Computed values

Compound & Case & Method & Remark & Quadrupole coupling C_Q of ⁷¹Ga [MHz] & Field-gradient asymmetry η \\
\hline
InGaZnO4 (amorphous, quench rate = 3 K/ps) & Ga atom (bonded to 5 O; 3.72 Å from the defect) at interstitial H (charge -1; as H on metal; nearest metals Zn at 1.8 Å, In at 1.9 Å, Zn at 2.5 Å, In at 3.4 Å and Zn at 3.5 Å) & r²SCAN & such values missed their lab check; a learned potential made the glass; usually not the lowest form at this charge; includes a lasting rearrangement of the glass & 24.8 & 0.27 \\